Simulation summary

* monoclinic NbMo2Al8 (C2/m, No. 12): HSE12s calculated band gap 0.00 eV
* tetragonal VTe4 (P4/nbm, No. 125), 2D form, 1L nanosheet: HSE06+D3(BJ) calculated band gap 0.00 eV
* Ni2InBi3 (P42/mcm): r²SCAN+rVV10 calculated band gap 0.00 eV
* trigonal PtAgBi2 (P-3m1, No. 164), (10-10) slab, film thickness 3.8 Å: HSE12 calculated band gap 0.00 eV